Simulation summary

monoclinic Mo4SeTe7 (space group #6) by rev-vdW-DF2 -> lattice constant a 6.067 Å, b-axis length 3.505 Å, c lattice constant 13.98 Å, mass per unit volume 7.574 g cm⁻³, average nearest-neighbour interatomic distance 2.684 Å, lattice angle β of the conventional cell 90.04 deg